1. Rb2(NO2)Cl in Cm, #8: the Bethe-Salpeter equation (on r²SCAN's bands) lowest-exciton singlet-triplet energy gap ΔEST 1093.8 meV, S1 exciton binding energy (BSE) 4.692 eV